First-principles data

We ran r²SCAN on Mg on Ga's site next to Se on As's site in zinc-blende GaAs [F-43m] (charge 0) (remark: such values missed their lab check; one k-point can split like atoms by about 0.3 eV) and found that its initial-state As 3d binding-energy shift from the perfect crystal (mean over 3 atoms 3.2 Å from the defect's centre) is -0.52 eV, its initial-state As 3d binding-energy shift from the perfect crystal (mean over 5 atoms 4.2 Å from the defect's centre) is 0.08 eV and its initial-state As 3d binding-energy shift from the perfect crystal (mean over 3 atoms 5.0 Å from the defect's centre) is 0.10 eV.